Computed values

r2SCAN gives ordered Sr$_{0.5}$Ca$_{0.5}$Zn (Fm$\bar{3}$m) a calculated band gap of 0.00 eV.
HSE06 predicts that RuScSbO$_6$ (P4$_2$nm) has a calculated band gap of 2.47 eV.
HSE06 gives the lanthanum copper oxide La$_3$CuO$_6$ (Cmc2$_1$) a calculated band gap of 2.13 eV.
HSE06 predicts that ZnScInS3 (Cmcm) has a calculated band gap of 2.06 eV.
HSE06 gives Ca$_2$OClF (C2/m) a calculated band gap of 5.37 eV.
HSE06 predicts that thallium hexachlorohafnate (Fm$\bar{3}$m) has a calculated band gap of 5.01 eV.
HSE06 gives Ag2Br3Cl (Pm) a calculated band gap of 0.63 eV.
r2SCAN gives intermetallic SrCaCu (Cmcm) a calculated band gap of 0.00 eV.
r2SCAN gives Cm$_2$CF$_2$ (P$\bar{3}$m1) a calculated band gap of 1.17 eV.
r2SCAN predicts that Sc2HfIr3 (P4/mmm) has a calculated band gap of 0.00 eV.
HSE06 gives the sodium aluminum oxide Na$_{17}$Al$_5$O$_{16}$ (Cm) a calculated band gap of 4.12 eV.
HSE06 predicts that the barium americium fluoride BaAmF$_5$ (C2/c) has a calculated band gap of 3.79 eV.
HSE06 predicts that C$_{14}$H$_{28}$N$_2$O$_8$ (P$\bar{1}$) has a calculated band gap of 6.54 eV.
HSE06 gives ordered PbZr$_{0.2}$Ti$_{0.8}$O$_3$ (Cmm2) a calculated band gap of 3.21 eV.
HSE06 predicts that C$_{15}$H$_{14}$N$_4$O$_5$ (P$\bar{1}$) has a calculated band gap of 3.40 eV.
HSE06 predicts that KB$_3$SeO$_7$ (P2$_1$/c) has a calculated band gap of 6.03 eV.
GW (G₀W₀@r²SCAN) gives FeVO4 (Cmcm) a calculated band gap of 2.99 eV. When FeVO4 (phase I, P-1) is measured, the band gap is 2.1 eV.
HSE06 predicts that the sodium scandium zirconium selenide Na$_3$Sc$_3$ZrSe$_8$ (R$\bar{3}$m) has a calculated band gap of 1.84 eV.
HSE06 predicts that the strontium protactinium oxide Sr$_5$Pa$_5$O$_{18}$ (P$\bar{1}$) has a calculated band gap of 0.42 eV.
r²SCAN+U gives the nickel tin tantalum oxide NiSnTaO$_6$ (P4$_2$nm) a calculated band gap of 0.26 eV.
r²SCAN+rVV10 predicts that TiBa$_2$Se$_3$S (Immm) has a calculated band gap of 0.00 eV.
HSE06 gives ordered Zr$_{0.5}$Ti$_{0.5}$Fe$_2$ (P$\bar{3}$m1) a calculated band gap of 0.00 eV.
HSE06 gives double perovskite ReMnBa$_2$O$_6$ a calculated band gap of 0.90 eV.
r²SCAN+rVV10 gives C6H12CuN4OS2 (Cc) a calculated band gap of 1.79 eV.